DFT results

With HSE06, we obtain for the Hf-N pair (Hf_Zr–N_O) in monoclinic ZrO2 (charge +2, spin 1/2, on the O site with 3 Zr at a mean 2.09 Å, about C1 symmetry, nucleus: N with 1 O at 1.38 Å, 1 Zr at 2.16 Å and 1 Hf at 2.24 Å, part of the defect and with the most spin) a PAW-sphere p spin population of the atom of 0.517 electrons.

With HSE06, we obtain for the Ca-N pair (Ca_Hf–N_O) in monoclinic HfO2 (charge -2, spin 1/2, on the O site with 4 Hf at a mean 2.20 Å, about C1 symmetry, nucleus: N with 3 Hf at 2.14 to 2.19 Å and 1 Ca at 2.48 Å, part of the defect and with the most spin) a PAW-sphere p spin population of the atom of 0.525 electrons.